According to HSE06 on r2SCAN geometries, zinc-blende SiC (3C, F-43m) containing 7.6×10²⁰ Bi atoms/cm³ in place of 1.56% of the C atoms (non-SOC calculation, ordered array of neutral impurities, host at its undoped r2SCAN lattice constants) (remark: not checked against measurements; the valence band edge is ill-defined) has a calculated mean energy of the Bi p level in the gap (above the valence band edge) of 0.47 eV, a calculated bottom of the Bi p level in the gap (above the valence band edge) of 0.39 eV, a calculated top of the Bi p level in the gap (above the valence band edge) of 0.59 eV, a degree of filling of the bismuth p level in the forbidden gap of 100 % and a share on Bi of the Bi p level in the gap of 27 %.
According to LAK on r2SCAN geometries, P63mc 4H-SiC with 2.08% Bi occupancy of the C sublattice (1.0×10²¹ cm⁻³) (ordered neutral h-site dopants, 4 Si neighbors, undoped-host lattice (r2SCAN), site sym. 3m, w/o SOC) (remark: not checked against measurements; another form is close in energy, and other methods may prefer it; its carriers are neither clearly free nor bound; the valence band edge is ill-defined) has a calculated mean energy of the Bi p level in the gap (above the valence band edge) of 0.27 eV, a calculated bottom of the Bi p level in the gap (above the valence band edge) of 0.04 eV, a calculated top of the Bi p level in the gap (above the valence band edge) of 0.47 eV, a degree of filling of the bismuth p level in the forbidden gap of 100 % and a share on Bi of the Bi p level in the gap of 28 %.